First-principles data

formula  symmetry  method  result
rhombohedral Zn3Au6Sr2  R-3c  DFT (r2SCAN)  Fermi-level density of states 0.33 per eV per atom
tetragonal GaTiZr2  P4/mmm  DFT (r2SCAN)  volume 19.6 Å^3/atom